| compound | space group | method | result |
|---|---|---|---|
| ZnFe2GeN4 | I-4, No. 82 | r²SCAN | crystal density 5.62 g/cm³; energy above the convex hull of competing phases 56 meV/atom; cohesion energy 4.42 eV per atom |
| GaHf2O4 | Imm2, No. 44 | r²SCAN | magnetic moment 0.00 μB per atom |